First-principles data

formula, symmetry, case, method, remark, result
Cs₃TaO₈, "I4̄2m, #121", (110)-plane biaxial strain: +1.5%, r²SCAN, doubtful, hole mass (harmonic mean over directions) 4.548 m_e
In5Al3N8, P3m1, -, r2SCAN+rVV10, -, hole mass (harmonic mean over directions) 0.433 m_e
SnGeSi₂O₈, "P3, #143", at 4 GPa, LAK, -, hole mass (harmonic mean over directions) 1.513 m_e
Cd₇S₅Se₂, "I4̄m2, #119", [001]–[110] shear strain: +1.12%, GGA-PBEsol, -, hole mass (harmonic mean over directions) 0.248 m_e; energy relative to the unstrained cell 0.239 meV/atom; shear stress 0.273 GPa
WV₂MoO₁₀, "P4̄, #81", -, LDA+U, doubtful, hole mass (harmonic mean over directions) 2.750 m_e
GeSiO4, P21, at 8 GPa, GGA-PBEsol, doubtful, hole mass (harmonic mean over directions) 3.793 m_e
NaLiS2, P3m1, +1% biaxial strain in the (0001) plane, TASK, doubtful, hole mass (harmonic mean over directions) 1.389 m_e
MgZnSe2, R3m, -, GGA-PBE, -, hole mass (harmonic mean over directions) 0.321 m_e; shear modulus (Hill average) 20.18 GPa; Young's modulus (Hill average) 53.35 GPa; elastic constant C11 82.06 GPa; elastic constant C12 35.69 GPa
rutile GeO₂, "P4₂/mnm, #136", (001)-plane biaxial strain: -0.5%, GGA-PBEsol, -, "hole mass (harmonic mean over directions) 1.247 m_e; energy relative to the unstrained cell 0.683 meV/atom; mean in-plane stress, positive in tension -1.841 GPa"
BaPbTi₂O₆, "Pmm2, #25", "under uniaxial strain of +2% in the [001] direction, other dimensions fixed", r²SCAN, doubtful, hole mass (harmonic mean over directions) 0.928 m_e
Pb₂SnTiO₆, "P2₁/c, #14", (001)-plane biaxial strain: -1.5%, LDA, -, hole mass (harmonic mean over directions) 0.634 m_e
HfZr2SnS8, I-4, -, LDA, -, hole mass (harmonic mean over directions) 0.501 m_e